Calculated properties

crystal; space group; case; functional; E_surf [J/m2]
Bi₂GeS₄(001) surface; Pnma; outermost layer 2 S, subsurface Ge; r2SCAN+rVV10; 0.43
CaCo2Ge2; I4/mmm; (101) surface, ending in half a plane of Ca over Co; DFT-r2SCAN; 1.55